NdRbS2(11-20) surface in R-3m, film 4.1 angstroms in thickness by PET-OMat-S (machine-learned potential) -> surface energy γ 0.4 J/m2